Simulation summary

crystal, symmetry, case, functional, shortest interatomic distance from Li in the bulk crystal (charge state -2) [Å], "Lowdin charge of Li, bulk defect in charge state -2 [e]"
GaN, No. 186, "Li replacing Ga at an edge-type threading dislocation with an a-type Burgers vector, Burgers vector 1/3⟨11-20⟩, line along [0001], glide plane (1-100), core structure: 5/7 ring, one defect per 10.4 Å of line", r²SCAN, 2.04, 0.78